SevenNet-l3i5 (machine-learned potential) run on TlSe-type InTlTe2 (remark: without LO-TO splitting) finished: maximum zone-center phonon frequency (no LO-TO splitting) = 163 cm⁻¹